Simulation summary

| compound | space group | functional | result |
|---|---|---|---|
| ScZrMnNi₃ | R3m | r2SCAN | net magnetic moment 0.51 μB per atom |
| ScIrCuSi₂ | I-4m2 | r2SCAN | plasma frequency 4.50 eV; rms Fermi velocity 4.49 ×10⁵ m/s; resistivity times mean free path 12.0 ×10⁻¹⁶ Ω m²; lowest plasma frequency 3.96 eV; highest plasma frequency 5.42 eV; resistivity times mean free path along best axis 8.29 ×10⁻¹⁶ Ω m² |
| Gd₃Si₂O₆Cl₅ | C2/m | r2SCAN | distance to the next valence band of its spin 0.00 eV |
| LaAuZn | P-6m2 | r2SCAN | mean Bader charge (La) 1.53 e; mean Bader charge (Au) -1.31 e; mean Bader charge (Zn) -0.22 e |
| Pd₆SnTeS | I4mm | r2SCAN | bulk modulus 117 GPa |
| PtZn₅ | Cmmm | r2SCAN | interband ε2 (3 eV) 10; interband ε2 (5 eV) 6.6 |
| CuInSb₂Se₅ | Cmc2₁ | r2SCAN+rVV10 shifted to the HSE06 gap | refractive index at long wavelengths 3.76; electronic permittivity 14.1; refractive index at 589 nm 5.04; birefringence at long wavelengths 0.514; birefringence at 589 nm 1.474; onset of direct absorption at 1 per μm 1.41 eV |
| La₆InBi₂Te₃ | C2/m | r2SCAN+rVV10 | electrons per atom (filled shells, Te 5s) 1.6; band centre from the Fermi level (filled shells, Te 5s) -11.97 eV; electrons per atom (filled shells, Te 5p) 4.4; band centre from the Fermi level (filled shells, Te 5p) -3.73 eV |
| FePd₆Pt₂ | P4₂/mnm | r2SCAN | site moments (Fe) 3.57 μB; site moments (Pt) 0.45 μB |
| Pd₅Ga | C2/m | r2SCAN | states at the Fermi level 0.63 per eV per atom |
| Eu₂NI | R-3m | r2SCAN+rVV10 | net magnetic moment 3.50 μB per atom |
| Nb6PtSb | Pm-3 | r2SCAN | electrons per atom (filled shells, Nb 4d) 4.3; band centre from the Fermi level (filled shells, Nb 4d) -2.16 eV; electrons per atom (filled shells, Pt 5d) 8.7; band centre from the Fermi level (filled shells, Pt 5d) -4.13 eV; electrons per atom (filled shells, Sb 5s) 1.3; band centre from the Fermi level (filled shells, Sb 5s) -10.96 eV |
| Li₈Co₅Fe₃O₁₆ | P2/m | r2SCAN+U | net magnetic moment 0.00 μB per atom |
| Ca₂Pd₂Pt₆P | Amm2 | r2SCAN | reflectance (450 nm) 55 %; reflectance (550 nm) 61 %; reflectance (633 nm) 63 %; reflectance (650 nm) 63 % |
| Ge₂TeSe | Pm | GW (G0W0@HSE06) | quasiparticle weight at valence top 0.78; quasiparticle weight at conduction bottom 0.78 |
| SrMgCr2O8 | P-3m1 | HSE06 | theoretical band gap 3.93 eV |